Simulation summary

Rh(111) carrying one adatom, reaction Rh* + 2 HCl(g) + 2 PMe3(g) → RhCl2(PMe3)2(g) + H2(g) at the added Rh atom (originally bonded to 3 Rh), 1.55 nm² cell by RPBE//r2SCAN+rVV10 (remark: not checked against measurements; its electronic state is in doubt; r2SCAN+rVV10's magnetism here may be an artefact) -> overall reaction energy per atom removed -2.38 eV
fluorinated m-ZrO2(-111) with 18.0 F/nm², reaction Zr* + 4 F* + 4 Hhfac(g) → Zr vacancy + Zr(hfac)4(g) + 4 HF(g) at a top Zr atom (originally bonded to already come out onto the surface, 6.4 Å from its site, and has 6 F), in a rebuilt form of the surface, 1.33 nm² cell by rev-vdW-DF2//r2SCAN+rVV10 (remark: r2SCAN+rVV10 missed its lab check on which materials etch; the surface has many rebuilt forms, and lower ones may exist; the surface is metastable, as it has a lower form) -> overall reaction energy per atom removed 1.81 eV
SrF2(111), reaction Sr* + 2 F* + C2H6(g) → Sr vacancy + SrF(C2H5)(g) + HF(g) at a top Sr atom (originally bonded to 7 F), 1.29 nm² cell by r2SCAN+rVV10 (remark: this method missed its lab check on which materials etch) -> overall reaction energy per atom removed 9.69 eV
bulk Ga2O3 crystal [C2/m], etch reaction 1/2 Ga2O3(s) + 3 HCl(g) + 2 pyridine(g) → GaCl3(py)2(g) + 1.5 H2O(g) (py = pyridine) by HSE06-D3(BJ)//r2SCAN+rVV10 (remark: only r2SCAN+rVV10 has a lab check's verdict) -> overall reaction energy per atom removed -2.17 eV
bare a-HfO2, reaction Hf* + 4 CF3COOH(g) → Hf vacancy holding 4 H + Hf(CF3COO)4(g) at a top Hf atom (originally bonded to 5 O), 1.19 nm² cell by r2SCAN+rVV10 (remark: this method missed its lab check on which materials etch; one patch of a glass that a learned potential made) -> overall reaction energy per atom removed -3.33 eV
GaF3(01-12) slab with one more GaF3 unit, reaction Ga* + 3 F* + 2 Hacac(g) → GaF(acac)2(g) + 2 HF(g) at the added Ga atom (originally bonded to 6 F), 2.01 nm² cell by RPBE//r2SCAN+rVV10 (remark: r2SCAN+rVV10 missed its lab check on which materials etch) -> overall reaction energy per atom removed 0.50 eV
bulk CoCl2 crystal [R-3m], etch reaction CoCl2(s) + 2 CH4(g) → Co(CH3)2(g) + 2 HCl(g) by rev-vdW-DF2//r2SCAN+rVV10 (remark: only r2SCAN+rVV10 has a lab check's verdict) -> overall reaction energy per atom removed 5.74 eV
δ-ZnCl2(100) surface, reaction Zn* + 2 Cl* + 2 HNMe2(g) → Zn vacancy + Zn(NMe2)2(g) + 2 HCl(g) at a top Zn atom (originally bonded to 4 Cl), 1.82 nm² cell by r2SCAN+rVV10 (remark: this method missed its lab check on which materials etch) -> overall reaction energy per atom removed 5.14 eV
bulk SnF4 crystal [I4/mmm], etch reaction SnF4(s) + 4 CH4(g) → Sn(CH3)4(g) + 4 HF(g) by ωB97M-V//r2SCAN+rVV10 (remark: only r2SCAN+rVV10 has a lab check's verdict) -> overall reaction energy per atom removed 4.89 eV
amorphous HfF4, reaction Hf* + 4 F* + 2 Ga(NMe2)3(g) → Hf vacancy + HfF2(NMe2)2(g) + 2 GaF(NMe2)2(g) at a top Hf atom (originally bonded to 6 F), 1.39 nm² cell by RPBE//r2SCAN+rVV10 (remark: r2SCAN+rVV10 missed its lab check on which materials etch; one site of one small amorphous model) -> overall reaction energy per atom removed 1.32 eV
bulk NiCl2 crystal [R-3m], etch reaction NiCl2(s) + 2 NMe3(g) → NiCl2(NMe3)2(g) by HSE06-D3(BJ)//r2SCAN+rVV10 (remark: only r2SCAN+rVV10 has a lab check's verdict) -> overall reaction energy per atom removed 0.00 eV
bulk ScF3 crystal [Pm-3m], etch reaction ScF3(s) + 2 H(Me2amd)(g) → ScF(Me2amd)2(g) + 2 HF(g) (Me2amd = N,N'-dimethylacetamidinate) by RPBE//r2SCAN+rVV10 (remark: only r2SCAN+rVV10 has a lab check's verdict) -> overall reaction energy per atom removed 3.32 eV
amorphous Al2O3 surface with an F coverage of 7.2 nm⁻², reaction Al* + 3 F* + 2 CH3OH(g) → Al vacancy + AlF(OCH3)2(g) + 2 HF(g) at a top Al atom (originally bonded to 2 O and 2 F), 1.11 nm² cell by HSE06-D3(BJ)//r2SCAN+rVV10 (remark: r2SCAN+rVV10 missed its lab check on which materials etch; one patch of a glass that a learned potential made; the surface is metastable, as it has a lower form) -> overall reaction energy per atom removed 4.16 eV
YF3(010), reaction Y* + 3 F* + 3 HCl(g) → Y vacancy + YCl3(g) + 3 HF(g) at a top Y atom (originally bonded to 8 F), 1.66 nm² cell by r2SCAN+rVV10 (remark: this method missed its lab check on which materials etch) -> overall reaction energy per atom removed 6.68 eV
fluorinated m-ZrO2(-111) with 18.0 F/nm², reaction Zr* + 4 F* + HNMe2(g) → Zr vacancy + ZrF3(NMe2)(g) + HF(g) at a top Zr atom (originally bonded to already come out onto the surface, 6.4 Å from its site, and has 6 F), in a rebuilt form of the surface, 1.33 nm² cell by rev-vdW-DF2//r2SCAN+rVV10 (remark: r2SCAN+rVV10 missed its lab check on which materials etch; the surface has many rebuilt forms, and lower ones may exist; the surface is metastable, as it has a lower form) -> overall reaction energy per atom removed 3.10 eV
HfF4(100), reaction Hf* + 4 F* + 4 HCl(g) → Hf vacancy + HfCl4(g) + 4 HF(g) at a top Hf atom (originally bonded to 6 F), 1.52 nm² cell by RPBE//r2SCAN+rVV10 (remark: r2SCAN+rVV10 missed its lab check on which materials etch) -> overall reaction energy per atom removed 1.70 eV